Computed values

Q: What does r2SCAN give for a substitutional B impurity at the C site (B_C) (site 2 of 8) in WSi7C8 (Pm) (1 in 16)?
A: The ΔE_sub is 1.31 eV.

Q: What does optB88-vdW give for a (100) film of Au3SbBi2 (about 14 Å thick ({11-20} on the underlying hexagonal axes), with Pb for the outermost Bi)?
A: The theoretical E_gap is 0.00 eV.

Task: estimate the r2SCAN result for TiW2NbO8 (Cmm2).
Answer: ΔHf -2.52 eV atom⁻¹

Task: estimate the SevenNet-l3i5 (machine-learned potential) result for Pb substituting for In in InGaZnO4 (R3m) (1 in 4).
Answer: ΔE_sub 2.21 eV